DFT results

* WPt<sub>2</sub>Co [Cmcm], at the lattice parameters of WRh<sub>2</sub>Co: GGA-PBEsol N(E) within ~0.2 eV of E<sub>F</sub> 0.884 states/eV per atom, spin polarisation in the vicinity of the Fermi level -15.53 %, largest single-site spin moment (m<sub>max</sub>) 0.275 μB
* Ba2CuO2F2 [I4/mmm], at 8 GPa: MS2 N(E) within ~0.2 eV of E<sub>F</sub> 0.100 states/eV per atom
* CaFeAgSi<sub>2</sub> [I-4m2]: r²SCAN (remark: not the ground state) N(E) within ~0.2 eV of E<sub>F</sub> 0.554 states/eV per atom, spin polarisation in the vicinity of the Fermi level -51.74 %, largest single-site spin moment (m<sub>max</sub>) 2.815 μB
* V3Se4Te2 [P-6m2]: HSE06+D3(BJ) N(E) within ~0.2 eV of E<sub>F</sub> 0.096 states/eV per atom, spin polarisation in the vicinity of the Fermi level -33.77 %, largest single-site spin moment (m<sub>max</sub>) 1.441 μB
* Ca<sub>2</sub>ZnSi [Fm-3m]: HSE N(E) within ~0.2 eV of E<sub>F</sub> 0.150 states/eV per atom, average Fermi velocity 4.361 10⁵ m/s
* TcPt3O6 [Cmmm], -3% biaxial strain in the (010) plane: r2SCAN+SOC N(E) within ~0.2 eV of E<sub>F</sub> 0.447 states/eV per atom, strain energy 24.15 meV per atom, average in-plane normal stress (+ tensile, − compressive) -10.93 GPa
* FeTi<sub>2</sub>Si<sub>2</sub> [C2/m], -3% (001) biaxial strain, out-of-plane dimension fixed: r²SCAN N(E) within ~0.2 eV of E<sub>F</sub> 0.464 states/eV per atom, strain energy 36.87 meV per atom, average in-plane normal stress (+ tensile, − compressive) -14.82 GPa
* LaYCu<sub>2</sub>Si<sub>2</sub> [P-3m1]: BEEF-vdW N(E) within ~0.2 eV of E<sub>F</sub> 0.319 states/eV per atom
* In<sub>4</sub>BAs<sub>3</sub>Sb<sub>2</sub> [Cm], at the lattice parameters of Ga<sub>4</sub>BAs<sub>3</sub>Sb<sub>2</sub>: GGA-PBEsol N(E) within ~0.2 eV of E<sub>F</sub> 0.057 states/eV per atom
* MnFe2Si3 [Cmmm]: GGA-PBEsol N(E) within ~0.2 eV of E<sub>F</sub> 0.589 states/eV per atom, spin polarisation in the vicinity of the Fermi level -50.43 %, largest single-site spin moment (m<sub>max</sub>) 1.581 μB, magnetocrystalline anisotropy per atom (positive favours an easy axis over an easy plane) -0.054 meV per atom, magneto-crystalline anisotropy energy (MAE) per volume (positive values favour an easy axis) -0.670 MJ/m³, orbital magnetic moment of the most magnetic element 0.015 μB
* HfTa<sub>4</sub>C<sub>3</sub>N [Cm], uniaxially strained by +0.5% along [100]: MVS N(E) within ~0.2 eV of E<sub>F</sub> 0.405 states/eV per atom
* Pd<sub>5</sub>Ag<sub>2</sub>Te [I4mm], uniaxially strained by +1.2% along [001]: r²SCAN N(E) within ~0.2 eV of E<sub>F</sub> 0.406 states/eV per atom, strain energy 0.522 meV per atom, axial stress under uniaxial loading (tensile positive) 0.741 GPa
* S [I4/mmm], at 3 GPa: r2SCAN+D3(BJ) N(E) within ~0.2 eV of E<sub>F</sub> 0.290 states/eV per atom, average Fermi velocity 9.758 10⁵ m/s
* YPb2 [I41/amd]: r²SCAN N(E) within ~0.2 eV of E<sub>F</sub> 0.646 states/eV per atom
* Zr<sub>3</sub>Ti<sub>2</sub>VPd<sub>2</sub> [C2]: GGA-PBEsol N(E) within ~0.2 eV of E<sub>F</sub> 1.187 states/eV per atom
* GeSeTe, sheet, -1% biaxial strain in its plane: SOGGA N(E) within ~0.2 eV of E<sub>F</sub> 0.675 states/eV per atom, strain energy 2.202 meV per atom, avg. in-plane σ<sub>2D</sub> (tension > 0) -0.508 N/m
* TaRh<sub>2</sub>Al [P4/mmm]: GGA-PBEsol N(E) within ~0.2 eV of E<sub>F</sub> 0.499 states/eV per atom, average Fermi velocity 5.968 10⁵ m/s, VRH shear modulus G 117.4 GPa, Hill-averaged Young's modulus 302.5 GPa, C<sub>11</sub> 411.9 GPa, C<sub>12</sub> 129.2 GPa
* CaTiMnP<sub>2</sub> [I-4m2]: GGA-PBEsol N(E) within ~0.2 eV of E<sub>F</sub> 0.674 states/eV per atom, spin polarisation in the vicinity of the Fermi level 26.13 %, largest single-site spin moment (m<sub>max</sub>) 1.978 μB
* TaRhAu [I4mm], -1.2% isotropic strain within the (001) plane: GGA-PBEsol N(E) within ~0.2 eV of E<sub>F</sub> 0.591 states/eV per atom, average Fermi velocity 3.664 10⁵ m/s, strain energy 5.769 meV per atom, average in-plane normal stress (+ tensile, − compressive) -4.789 GPa
* Hf<sub>3</sub>PN [Cmcm]: optPBE-vdW N(E) within ~0.2 eV of E<sub>F</sub> 0.301 states/eV per atom
* RhCu<sub>7</sub> [Fm-3m], +1% isotropic strain within the (001) plane: r²SCAN N(E) within ~0.2 eV of E<sub>F</sub> 0.431 states/eV per atom, strain energy 0.911 meV per atom, average in-plane normal stress (+ tensile, − compressive) 1.222 GPa
* RuCuAl<sub>4</sub> [C2/m], uniaxially strained by +3% along [100]: r²SCAN N(E) within ~0.2 eV of E<sub>F</sub> 0.228 states/eV per atom, strain energy 6.132 meV per atom, axial stress under uniaxial loading (tensile positive) 4.382 GPa
* Cu<sub>5</sub>Al<sub>2</sub> [I4/mmm], external pressure of 2.5 GPa: LAK N(E) within ~0.2 eV of E<sub>F</sub> 0.243 states/eV per atom
* CeSn [P6<sub>3</sub>/mmc]: PBEsol+SOC N(E) within ~0.2 eV of E<sub>F</sub> 4.346 states/eV per atom, energy per atom referenced to the I41/amd structure 325.8 meV per atom